crystal	symmetry	theory	mean atomic volume [A^3/atom]
FeRbO₃	R3̄m, No. 166	MACE-MPA-0 (machine-learned potential)	16.8